DFT results

## MgZr$_{2}$N$_{3}$ (001) surface in Pnma, 14.3 Å slab
mBEEF results
computed band gap: 0.0 eV

## Y3Ag3Si2Ge in P-62m
vdW-DF results
computed band gap: 0.0 eV